First-principles data

Task: estimate the HSE06 on r2SCAN geometries result for a Ga atom (bonded to 4 O at 1.81 to 1.89 Å) (the higher in coupling of 2 such) in amorphous In-Ga mixed oxide with a molar In-to-Ga ratio of 1:5 (no defects, quench #4) (remark: such values missed their lab check; a learned potential made the glass).
Answer: quadrupole coupling C_Q of ⁷¹Ga 19.0 MHz

Q: What does HSE06 on r2SCAN geometries give for a Ga atom (bonded to 4 O at 1.83 to 1.88 Å) (the lower in coupling of 2 such) in amorphous Ga-Zn mixed oxide with a molar Ga-to-Zn ratio of 2:1 (no defects, quench #8) (remark: such values missed their lab check; a learned potential made the glass)?
A: The quadrupole coupling C_Q of ⁷¹Ga is 10.1 MHz.